Simulation summary

α-cristobalite SiO2(101) with 4.9 single silanols per nm², C atom (in C9H17HfN2O3; bonded to H, O and 2 C; one of 2 alike) of the adsorbed product of the step O-Hf(C5H5)(NMe2)2* + O3 → O-Hf(NMe2)2(C5H5O3)* (earlier: HfCp(NMe2)3 binds at O-H and loses NMe2 as HNMe2), coverage 0.61 per nm² by r²SCAN+rVV10 (remark: the product may have lower forms) -> bond length C-H 1.09 Å, bond length C-O 1.44 Å, shortest bond length C-C 1.54 Å, longest bond length C-C 1.56 Å, height above the adsorbate-free surface's top heavy atom 1.7 Å
Ru(0001) surface with a 1/4 ML p(2×2) oxygen adlayer in hcp hollow sites, C atom (bonded to H and 2 C, and to Ru of the surface) of intact adsorbed MgCp2, adsorbed at an areal density of 0.99/nm² by r²SCAN+rVV10 (remark: partly dissociated, with a bond stretched by over 18%) -> bond length C-H 1.10 Å, bond length C-C 1.45 Å, bond length C-Ru (to the surface) 2.31 Å, height above the adsorbate-free surface's top heavy atom 1.1 Å